DFT results

transition-state theory on rev-vdW-DF2//r2SCAN+rVV10 gives bis(cyclopentadienyl)dihydridomolybdenum adsorbed on methyl-functionalized amorphous SiO2 (model of SiOCH) with 2.8 Si-CH3/nm² and 1.4 OH/nm² (slab cell with a surface area of 1.45 nm²) (remark: not checked against measurements; one patch of a glass that a learned potential made; the slab may have a lower form) an Arrhenius Ea for molecular desorption at 250 °C of 0.68 eV, a log10 of the first-order rate constant for molecular desorption in s⁻¹ at 150 °C of 9.1, a log10 of the first-order rate constant for molecular desorption in s⁻¹ at 250 °C of 10.7, a log10 of the first-order rate constant for molecular desorption in s⁻¹ at 350 °C of 11.7 and a log10 of the first-order rate constant for molecular desorption in s⁻¹ at 450 °C of 12.4.
transition-state theory on r2SCAN+rVV10 predicts that MoO2Cl2 adsorbed on a full inhibitor layer of hexafluoroacetylacetone (enol) (bound by Hhfac + NH2* → C5HO2F6* + NH3; 1.7 per nm²), less one molecule per cell, on amorphous Si3N4 with 4.3 NH2 and 4.3 NH per nm² (1.16 nm² cell) (remark: not checked against measurements; one patch of a glass that a learned potential made; the slab has a lower form; with estimated vibrations) has an Arrhenius Ea for molecular desorption at 400 °C of 1.06 eV, a log10 of the frequency factor for molecular desorption in s⁻¹ at 400 °C of 17.3, a log10 of the first-order rate constant for molecular desorption in s⁻¹ at 250 °C of 7.1, a log10 of the first-order rate constant for molecular desorption in s⁻¹ at 400 °C of 9.4 and a log10 of the first-order rate constant for molecular desorption in s⁻¹ at 550 °C of 10.8.
transition-state theory on rev-vdW-DF2//r2SCAN+rVV10 predicts that SiH2I2 adsorbed on a full inhibitor layer of butanethiol (bound by BuSH → C4H9* + S* + ½ H2; 2.7 per nm²), less one molecule per cell, on bare W(110) surface (slab cell with a surface area of 1.48 nm²) (remark: not checked against measurements; with estimated vibrations) has an Arrhenius Ea for molecular desorption at 400 °C of 2.79 eV, a log10 of the first-order rate constant for molecular desorption in s⁻¹ at 250 °C of -9.7, a log10 of the first-order rate constant for molecular desorption in s⁻¹ at 400 °C of -3.6 and a log10 of the first-order rate constant for molecular desorption in s⁻¹ at 550 °C of 0.1.